DFT results

We ran r²SCAN+U on ordered K0.5Li0.5MnF3 (R3, No. 146) and found that its minimum lithium–fluorine bond distance d_min is 2.08 Å, its minimum manganese–fluorine bond distance d_min is 2.09 Å and its minimum potassium–fluorine bond distance d_min is 2.52 Å.